Simulation summary

InGaZnO4 in the amorphous state, Ga atom (bonded to 5 O at 1.86 to 2.00 Å), undefected host, quenched structure no. 7 by r2SCAN with semicore states (remark: such values missed their lab check; a learned potential made the glass) -> ⁷¹Ga C_Q 15.9 MHz